According to r²SCAN+rVV10, orthorhombic perovskite YScO3(001) on a face-centered cubic Al(110) substrate (remark: this method missed its lab check) has an optical dielectric constant of the film along the surface normal of 4.43.
At the r²SCAN+rVV10 level, rhombohedral YOF(0001) on a cubic Ir(100) substrate (remark: this method missed its lab check) shows an optical dielectric constant of the film along the surface normal of 3.11.